Computed values

Formula	Space group	Functional	Magnetic moment [μB/atom]
CsClF	Pbam, No. 55	r²SCAN+rVV10	0.0
BiNbO₄	P2₁, No. 4	r²SCAN+D3	0.0
spinel HgAl₂S₄	-	HSE06	0.0
Sr₂PtZnGe₂	P6̄m2, No. 187	PBEsol	0.0
AcThSnI	R3m	r2SCAN	0.0
Si₂(CN₂)N₂	Aea2, No. 41	r2SCAN	0.0
PdBrF	P2₁, No. 4	rev-vdW-DF2	0.0
LiSiON	P3m1, No. 156	r2SCAN	0.0
beta-GaS	P6₃/mmc, No. 194	HSE06	0.0
YPd₂Tl	Fm3̄m, No. 225	r2SCAN	0.0
Zr₃Ga	I4̄2m, No. 121	r2SCAN	0.0
double perovskite LiBa₂OsO₆	-	r2SCAN	0.1